{"compound": "K₃CeU₂Se₆", "space_group": "C2/m", "method": "r²SCAN+rVV10 shifted to the HSE06 gap", "static refractive index n(0)": 2.68, "ion-clamped dielectric constant": 7.19, "n at 589 nm": 2.00, "long-wavelength Δn": 0.662, "optical anisotropy Δn (589 nm)": 0.382, "direct absorption onset at α = 1 μm⁻¹ [eV]": 1.02}
{"compound": "Pb₉(ClO₄)₂F₁₆", "space_group": "R3̄", "method": "r²SCAN+rVV10 shifted to the HSE06 gap", "static refractive index n(0)": 1.77, "ion-clamped dielectric constant": 3.15, "n at 589 nm": 1.80, "long-wavelength Δn": 0.006, "optical anisotropy Δn (589 nm)": 0.007, "Abbe value": 41}